Computed values

Q: What does DFT (r2SCAN) give for Y3Pd2 (R-3)?
A: The volume per atom is 25 Å³/atom.

Q: What does r2SCAN+rVV10 give for NaCa2PuTe4 (P2/m)?
A: The volume per atom is 32 Å³/atom.

Q: What does hybrid DFT (HSE06) give for Li4ZrF8 (Pnma)?
A: The computed lowest direct bandgap is 8.52 eV and the computed electronic band gap E_g with SOC included is 8.51 eV.

Q: What does DFT (r2SCAN) give for KLiMgO2 (C2/m)?
A: The hole effective mass along [001] is 2.4 m₀, the hole effective mass along the b axis is 7.3 m₀ and the hole effective mass perpendicular to the bc plane is 9.4 m₀.

Q: What does DFT (r2SCAN) give for Sc2CuAg3 (P4mm)?
A: The average atomic basin volume of scandium from Bader analysis is 11.2 Å3, the average atomic basin volume of copper from Bader analysis is 18.1 Å3 and the average atomic basin volume of silver from Bader analysis is 21.8 Å3.

Q: What does DFT (r2SCAN) give for ScMo2AlC2 (P63/mmc)?
A: The rigidity modulus is 91.5 GPa, the elastic modulus is 239 GPa, the Poisson's ratio is 0.31, the calculated density is 6.26 g/cm^3, the bulk modulus (K) is 206 GPa and the universal anisotropic index is 0.93.

Task: estimate the DFT (r2SCAN) result for Cu2SiSe3 (Cmc21).
Answer: copper 3d occupation number per atom 9.8, centre of gravity of the occupied Cu 3d states with respect to the top of the valence band -1.99 eV, silicon 3p occupation number per atom 2.3, selenium 4p occupation number per atom 4.6 and centre of gravity of the occupied Se 4p states with respect to the top of the valence band -4.17 eV

Q: What does DFT (r2SCAN) give for PtInF6 (P-1)?
A: The elastic modulus c45 is 1.9 GPa, the elastic modulus c46 is -0.9 GPa and the elastic modulus c56 is 16.5 GPa.

Q: What does DFT (r2SCAN) give for calcium dodecaboride (Fm-3m)?
A: The perceptual lightness L* is 66, the CIE 1976 a* coordinate is 2, the CIELAB b* is 1 and the C*_ab is 2.

Q: What does DFT (r2SCAN) give for Y2MgCo2 (Immm)?
A: The yttrium electric field gradient (V_zz) is -3.20 ×10²¹ V/m², the η of the EFG at Y is 0.98, the magnesium electric field gradient (V_zz) is 2.10 ×10²¹ V/m², the η of the EFG at Mg is 0.24, the magnitude of C_Q(Mg) is 10.1 MHz and the Mg NQR frequency ν_NQR (highest line) is 2.99 MHz.

Q: What does hybrid DFT (HSE06) give for AcPdBr (P-3m1)?
A: The computed lowest direct bandgap is 0.81 eV, the computed electronic band gap E_g with SOC included is 0.69 eV and the computed smallest direct gap including spin–orbit coupling (SOC) is 0.81 eV.

Task: estimate the DFT (r2SCAN) result for ZrNiAuAl (P-6m2).
Answer: Zr 4d partial density of states at the Fermi level per eV per Zr atom 0.80, Ni 3d partial density of states at the Fermi level per eV per Ni atom 0.71, Au 5d partial density of states at the Fermi level per eV per Au atom 0.089 and Al 3p partial density of states at the Fermi level per eV per Al atom 0.30

Task: estimate the r2SCAN+rVV10 result for mercury(II) telluride (Pnma).
Answer: B/G 2.49, P-wave velocity V_P 2.05 km/s, transverse speed of sound 1.05 km/s, mean sound velocity v_m 1.17 km/s, Debye temperature 109 K and amorphous limit of the lattice thermal conductivity 0.22 W/(m·K)
Experimentally, HgTe (F-43m) has a longitudinal speed of sound of 2.76 km/s (298 K) and a Debye temperature of 141.5 K.

Task: estimate the r2SCAN+U result for Na5LiCo2(CO3)2(PO4)2 (P1).
Answer: effective hole mass along a direction 11 degrees from the crystallographic b axis 36 m₀

Q: What does DFT (r2SCAN) give for Hf9TiIn2 (P4/mmm)?
A: The magnitude of C_Q(In) is 48.8 MHz and the In NQR frequency ν_NQR (highest line) is 8.14 MHz.

Q: What does DFT (r2SCAN) give for Hf3As (C2/c)?
A: The ε″ (interband, 0.5 eV) is 65, the ε″ (interband, 0.75 eV) is 42, the ε″ (interband, 1 eV) is 36, the ε″ (interband, 1.25 eV) is 32, the ε″ (interband, 1.5 eV) is 26 and the ε″ (interband, 2 eV) is 20.

Q: What does DFT (r2SCAN) give for Ta5W4 (I4/mmm)?
A: The elastic modulus c11 is 363 GPa, the elastic modulus c12 is 190 GPa, the elastic modulus c13 is 183 GPa, the elastic modulus c33 is 371 GPa, the elastic modulus c44 is 62.8 GPa and the elastic modulus c66 is 64.9 GPa.

Q: What does r2SCAN+U+rVV10 shifted to the HSE06 gap give for Cs2AgCrCl6 (Fm-3m)?
A: The absorption threshold for vertical transitions at α = 10 μm⁻¹ is 3.37 eV, the direct absorption coefficient at 589 nm is 0.00 per μm and the ideal solar cell efficiency η (thickness L = 0.5 μm, direct absorption) is 1.8 %.

Task: estimate the DFT (r2SCAN) result for Ni3Cu (I4/mmm).
Answer: average atomic basin volume of nickel from Bader analysis 10.8 Å3 and average atomic basin volume of copper from Bader analysis 10.5 Å3

Q: What does r2SCAN + spin-orbit coupling give for C28H26N4NiS4 (P-1)?
A: The SOC-induced valence-band spin splitting is 0.00 meV, the α (VB spin splitting) is 0.00 eV Å, the SOC-induced conduction-band spin splitting is 0.00 meV and the spin-splitting coefficient α for conduction electrons is 0.00 eV Å.

Q: What does DFT (r2SCAN) give for Pb8Cd(BO3)6 (R-3)?
A: The electron effective mass in the ab plane is 1.9 m₀ and the c-axis electron effective mass is 5.1 m₀.

Task: estimate the DFT (r2SCAN) result for Ba2MgPt4Ge3 (P-4m2).
Answer: barium 5p occupation number per atom 6.0, mean energy of the filled barium 5p states measured from the Fermi level -13.27 eV, platinum 5d occupation number per atom 9.2, mean energy of the filled platinum 5d states measured from the Fermi level -3.39 eV, germanium 4s occupation number per atom 1.6 and mean energy of the filled germanium 4s states measured from the Fermi level -8.76 eV

Q: What does DFT (r2SCAN) give for Ti6Ni2N (C2/m)?
A: The incompressibility is 156 GPa.

Task: estimate the DFT (r2SCAN) result for Sc4MoAl3 (I4/mmm).
Answer: volume per atom 19 Å³/atom